Simulation summary

Formula  System  Method  Remark  Electronic energy of the singlet relative to the triplet [eV]
gaseous RuO2I⁺  triplet, cation of: iododioxoruthenium  ωB97M-V//ωB97X-D3(BJ)  the singlet is spin-contaminated, so the true gap is probably about twice this; a ground state's spin is unsure  0.01
gaseous RuCl3⁺  triplet, cation of: ruthenium trichloride  ωB97M-V//ωB97X-D3(BJ)  the singlet is spin-contaminated, so the true gap is probably about twice this  0.35
gaseous Rh(O)H  name: hydridooxorhodium  ωB97M-V//ωB97X-D3(BJ)  the singlet is spin-contaminated, so the true gap is probably about twice this  0.28
gaseous Zr(OiPr)⁺  triplet, cation of: isopropoxozirconium  PBE0-D3(BJ)//ωB97X-D3(BJ)  the singlet is spin-contaminated, so the true gap is probably about twice this  0.23
gaseous Mo(EtCp)(CO)⁻  triplet, anion of: carbonyl(ethylcyclopentadienyl)molybdenum  r²SCAN-D4//ωB97X-D3(BJ)  the singlet is spin-contaminated, so the true gap may differ much; a ground state's spin is unsure  0.03
gaseous Ti(NEtMe)⁺  triplet, rearranged, cation of: (ethylmethylamido)titanium  PBE0-D3(BJ)//ωB97X-D3(BJ)  the singlet is spin-contaminated, so the true gap is probably about twice this  0.40
gaseous MoCl2(OEt)⁺  triplet, cation of: dichloro(ethoxo)molybdenum  B2GP-PLYP-D3(BJ)//ωB97X-D3(BJ)  the singlet is spin-contaminated, so the true gap is probably about twice this  0.26
gaseous WH5⁻  triplet, anion of: tungsten pentahydride  B2GP-PLYP-D3(BJ)//ωB97X-D3(BJ)  the singlet is spin-contaminated, so the true gap is probably about twice this  0.24
gaseous TiH2F⁻  triplet, anion of: fluorodihydridotitanium  r²SCAN-D4//ωB97X-D3(BJ)  the singlet is spin-contaminated, so the true gap is probably about twice this  0.16
gaseous TaCl  name: tantalum monochloride  PBE0-D3(BJ)//ωB97X-D3(BJ)  the singlet is spin-contaminated, so the true gap is probably about twice this; a ground state's spin is unsure  0.21
gaseous MoCl3(PMe3)2⁻  triplet, anion of: trichlorobis(trimethylphosphine)molybdenum  PBE0-D3(BJ)//ωB97X-D3(BJ)  the singlet is spin-contaminated, so the true gap is probably about twice this  0.31
gaseous PdCl⁺  triplet, cation of: palladium monochloride  r²SCAN-D4//ωB97X-D3(BJ)  the singlet is spin-contaminated, so the true gap is probably about twice this  0.16